Crystal; Symmetry; System; Theory; Remark; Result
amorphous In-Ga-Zn oxide (In:Ga:Zn = 5:1:6); -; "Zn atom (bonded to 4 O; 3.88 Å from the defect) at an O vacancy (charge 0; the missing O was bonded to 2 In and 2 Zn; nearest metals In at 1.7 Å, Zn at 1.7 Å, In at 2.4 Å, Zn at 2.7 Å and Zn at 3.1 Å)"; HSE06 on r2SCAN geometries; "such values missed their lab check; a learned potential made the glass"; zinc-67 quadrupolar coupling C_Q 7.7 MHz
In-Ga-O in the amorphous phase (In:Ga at. ratio 3:1); -; In atom (bonded to 5 O at 2.10 to 2.23 Å), no defects, quench #7; DFT-r2SCAN; "such values missed their lab check, which had only other elements; a learned potential made the glass"; "C_Q(¹¹⁵In) 185 MHz; electric field gradient asymmetry parameter 0.70"
α-cristobalite SiO2(101) slab bearing 4.9 single silanols (≡Si-OH) per square nanometer of surface; -; "band of the Si-O stretch of OH bonded to Si (mixed with the motion of the slab's own bonds; 3 modes per cell) at the reacting site after the step O-HfCl3* + O → O-HfOCl2* + Cl (earlier: HfCl4 binds at O-H and loses Cl as HCl), 1.6 nm² supercell"; rev-vdW-DF2; "not checked against measurements; the product may have lower forms"; infrared intensity per cell for polarization perpendicular to the surface 71 km/mol
Ta5N6; P6_3/mcm, No. 193; Ta-site Ir, energetically preferred site among the inequivalent ones; DFT-r2SCAN; "not checked against measurements; the ideal crystal is unstable in this method"; solution energy of Ir relative to bulk Ir and bulk Ta 4.37 eV
uncovered (0001) face of ruthenium; -; band of the symmetric Ru-Si stretch of Si bonded to three Ru (one mode per cell) at the reacting site after the step SiH2* → SiH* + H* (earlier: SiH4 dissociates at its bond to H, then the fragment gives H to the face), 1.0 nm² supercell; r2SCAN+rVV10; "one H had left the Si atom beforehand, which the equation doesn't show; the product may have lower forms"; "⟨d⟩ of the stretching bonds 2.341 Å; longitudinal interatomic force constant (Cartesian IFC) of the bond 6.7 eV/Å²"
orthorhombic Sb2Se3; Pnma; N on Se's site, on the 4c site with 3 Sb neighbours at a mean 2.87 Å; r2SCAN+rVV10; -; "nearest-neighbour distance dNN of N (neighbour: Se), charge +4 1.75 Å; off-center distance of the N dopant, charge state +4 1.88 Å; nearest-neighbour distance dNN of N (neighbour: Sb), charge +1 2.06 Å; off-center distance of the N dopant, charge state +1 1.07 Å; nearest-neighbour distance dNN of N (neighbour: Sb), charge -1 2.11 Å; off-center distance of the N dopant, charge state -1 0.84 Å"
gaseous SiBr2I2; -; name: dibromodiiodosilane; binary-encounter-Bethe (BEB) theory on G0W0 levels//ωB97X-D3(BJ); not checked against measurements; "electron-impact total ionization cross section (TICS) at 70 eV 21.9 Å²; electron-impact total ionization cross section (TICS) at 100 eV 20.1 Å²; electron-impact total ionization cross section (TICS) at 200 eV 14.6 Å²; electron-impact total ionization cross section (TICS) at 500 eV 8.01 Å²; electron-impact total ionization cross section (TICS) at 1000 eV 4.72 Å²"
amorphous In-Ga-Zn oxide (In:Ga:Zn = 1:3:2); -; "O atom (of a hydroxyl; neighbours Ga at 1.91 Å (which has 4 O), Ga at 1.94 Å (5 O); H at 0.997 Å; 1.0 Å from the defect) at interstitial H (charge +1; as a hydroxyl; nearest metals Ga at 2.4 Å, Ga at 2.5 Å, Ga at 2.5 Å, Zn at 2.6 Å and In at 3.1 Å), 1 eV broadening, energy scale calibrated to ZnO's measured peak"; r2SCAN with a full core hole; "not checked against measurements; a learned potential made the glass"; "O K-edge XAS peak cross-section (1st of 2 peaks) 0.96 Mb; σ_peak (O K-edge, 2nd of 2 peaks) 1.57 Mb"
Al3Ir; P6_3/mmc, No. 194; free-standing wire, 0.92 nm across and running along [10-10],, wire stoichiometry Al24Ir8, 32 atoms in the 1D unit cell; PBEsol on rescaled r2SCAN geometries; partly reconstructed from the ideal cut; density of states at the Fermi level 0.386 states/(eV atom)
GaN(0001), with three F for every four top Ga atoms; -; ligand transfer F* + SiHCl(CH3)2 → Cl* + SiHF(CH3)2, which hands Cl to a top Ga atom (originally bonded to 3 N and 3 F), 1.40 nm² cell; ωB97M-V//r2SCAN+rVV10; "not checked against measurements; the polar slab has an unscreened field"; "binding energy of the reactant on the surface before reaction (negative if bound) -1.37 eV; energy of the adsorbed products relative to the separated reactants, before desorption -1.94 eV; reaction energy with the surface in its lowest-energy configuration found, separated reactants to separated products -0.85 eV"
surface reaction AlF3_ad → AlF2_ad + F_ad on Al-terminated Al3Ta(110) in the presence of 8.6 coadsorbed C per nm²; -; 1.4 nm² surface supercell; RPBE//rev-vdW-DF2; "the layer has a lower arrangement that the search missed; the surface itself rearranges; counts from the reactant's rearranged layer; the top may be too high, as its layer is in a higher form than the reactant's; may include a further rebuilding of the surface; it binds differently on the clean surface"; transition-state energy relative to that on the clean surface, both referenced to the gas phase -0.57 eV
bare (0001)-oriented slab of hexagonal La2O3; -; "C atom (bonded to H, 2 C and Hf; one of 5 alike) of intact adsorbed HfCp(NMe2)3, adsorbate coverage of 0.83 per nm²"; r2SCAN on r2SCAN+rVV10 geometries; a little less sure, as it converged slowly; "final-state Bader charge of C, including the core-hole charge -1.27 e; number of electrons gained by the adsorbate on core-hole formation from Bader analysis, which overestimates the charge transfer 0.18"
alpha-alumina; -; Al-site Ga next to Al-site Si, charge 0, spin 1/2, about C3 symmetry, nucleus: Al with 6 O at 1.83 to 2.00 Å, 3.77 Å from the atom with the most spin, mean of 3 alike; PBEsol on HSE06 geometries; this charge is never the stable one; atomic spin population (Voronoi partitioning) 0.002 electrons
the gas-phase dissociative electron attachment e⁻ + PdCpH → PdCp⁻ (rearranged) + H; -; -; r2SCAN-D4//ωB97X-D3(BJ); not checked against measurements; thermodynamic energy threshold E_thr at 0 K 1.27 eV
zinc-blende InP; F-43m; Be on In's site next to Sn on In's site, charge 0, atom: Be with 4 P at 2.23 to 2.30 Å, part of the defect; DFT-r2SCAN; -; Be Bader charge q (ground state) 1.57 e
β-Si3N4(0001) (NH2: 6.0 nm⁻², NH: 6.0 nm⁻²); -; band of the antisymmetric N-H stretch of NH2 bonded to Si (one mode per cell) at the reacting site after the step N-H* + Hf(NMe2)4 → N-Hf(NMe2)3* + HNMe2, 1.5 nm² supercell; DFT-PBEsol; the product may have lower forms; ⟨d⟩ of the stretching bonds 1.024 Å